PBEsol run on Al₃InP₂As₂ [Pm], neutral interstitial P (Pᵢ), vs. pure elements, 32 atoms/cell finished: formation energy = 2.32 eV
PBEsol+D3(BJ) run on In3GaSe2S2 [Pm], neutral Ga-on-In antisite (next to 1 In, 1 S and 2 Se), 32-atom cell, from the pure elements (remark: doubtful: it includes the strain energy of another functional's geometry) finished: formation energy = -0.11 eV
HSE06 run on MoMnP₂ [P6₃/mmc], neutral missing P atom (v_P), vs. pure elements, 32 atoms/cell (remark: doubtful: it includes the strain energy of another functional's geometry) finished: formation energy = 3.09 eV
rev-vdW-DF2 run on Ag₂MgGeTe₄ [I4̄2m], neutral Mg-on-Ag antisite (Mg_Ag), vs. pure elements, 32 atoms/cell (remark: doubtful: it includes the strain energy of another functional's geometry) finished: formation energy = -1.30 eV
r2SCAN run on Sn₃CdSe₄ [R3̄m], neutral Se-on-Sn antisite (Se_Sn) (site 2 of 2), vs. pure elements, 32 atoms/cell finished: formation energy = 1.58 eV
PBEsol run on H₆Cu₃NiO₆Cl₂ [R3̄m], neutral interstitial H (Hᵢ), vs. pure elements, 36 atoms/cell (remark: doubtful: the cells may be in different spin or electronic states, so their differences needn't come from the stated change) finished: formation energy = -0.06 eV
PBEsol run on α-trilithium antimonide, neutral missing Li atom (v_Li) (11-fold site), in-plane strain: +2.4% biaxial, plane: (0001), cell size: 24 atoms, μ_Sb at the Sb-rich limit finished: formation energy = 0.86 eV
LDA run on ZnHgSTe [I2₁2₁2₁], neutral missing Hg atom (v_Hg), vs. pure elements, 32 atoms/cell finished: formation energy = 1.53 eV
PBEsol run on Al₃W [Pmm2], neutral W-on-Al antisite (W_Al) (site 1 of 3), aluminum-rich, 32 atoms/cell finished: formation energy = 1.39 eV
optB88-vdW run on PtLaAs [P6₃/mmc], neutral missing Pt atom (v_Pt), vs. pure elements, 24 atoms/cell (remark: doubtful: it includes the strain energy of another functional's geometry) finished: formation energy = 0.96 eV
PBEsol run on Ni₇V₆ [R3̄m], neutral missing Ni atom (Va_Ni) (6-fold site), nickel-rich, 52 atoms/cell finished: formation energy = 1.71 eV
HSE06 run on NiRuTa₂Si₂ [R3m], neutral missing Si atom (v_Si) (4-fold site), vs. pure elements, 24 atoms/cell (remark: doubtful: it includes the strain energy of another functional's geometry) finished: formation energy = 4.92 eV
PET-OMat-S (machine-learned potential) run on BiCa [P4/mmm], neutral missing Bi atom (v_Bi), bismuth-rich, 32 atoms/cell finished: formation energy = 0.98 eV
r2SCAN run on Zn₂PBr [P4̄m2], neutral missing Br atom (v_Br), vs. pure elements, 32 atoms/cell finished: formation energy = 3.95 eV
PET-OMat-S (machine-learned potential) run on Zn₅S₃Te₂ [Cm], neutral Te-on-S antisite (Te_S) (site 1 of 3), vs. pure elements, 30 atoms/cell finished: formation energy = 0.70 eV
PBEsol run on SnAuAs [P1], neutral missing Sn atom (v_Sn), vs. pure elements, 36 atoms/cell (remark: doubtful) finished: formation energy = 1.44 eV
r2SCAN run on Ti2ZnO [P21/m], neutral Ti interstitial, 32-atom cell, from the pure elements finished: formation energy = 2.00 eV
vdW-DF2 run on PtSn₃S₄Se₄ [P3m1], neutral missing Pt atom (v_Pt), vs. pure elements, 48 atoms/cell (remark: doubtful: it includes the strain energy of another functional's geometry) finished: formation energy = 3.92 eV
r2SCAN+D3(BJ) run on In6AlAs2Sb5 [Cm], neutral In vacancy (site 5 of 6), 42-atom cell, from the pure elements (remark: doubtful: it includes the strain energy of another functional's geometry) finished: formation energy = 3.10 eV
r2SCAN+D3(BJ) run on TaHfSe₃Te [P3m1], neutral missing Se atom (v_Se) (site 1 of 3), vs. pure elements, 24 atoms/cell finished: formation energy = 4.15 eV
MS2 run on ZrTi6VN4 [Amm2], neutral Ti vacancy (site 2 of 3), 24-atom cell, from the pure elements (remark: doubtful: it includes the strain energy of another functional's geometry) finished: formation energy = 3.83 eV
PBEsol run on Mg₄SrBa₃ [P4/mmm], neutral Ba-on-Mg antisite (Ba_Mg) (14-fold site), vs. pure elements, 32 atoms/cell finished: formation energy = 0.60 eV
PBEsol run on Cd₅MgS₂Te₄ [P1], neutral H interstitial defect (Hᵢ), vs. pure elements, 24 atoms/cell finished: formation energy = 1.49 eV
PET-OMAD-S (machine-learned potential) run on Sc3S4 [I4/mmm], neutral S vacancy (4-fold site), 35-atom cell, Sc-rich finished: formation energy = 0.22 eV